DFT results

We ran HSE06 hybrid DFT on near-interfacial H_i defect in an a-Al₂O₃/a-InGaZnO₄ stack (distance to interface 1 = 0.8 Å, in a-InGaZnO₄, CN(O) = 1 at q = +1, CN(Ga) = 1 and CN(Zn) = 1 at q = -1) (remark: one site in one model; shallow levels aren't counted) and found that its equilibrium charge state over the entire bandgap of amorphous InGaZnO₄ is 1 e.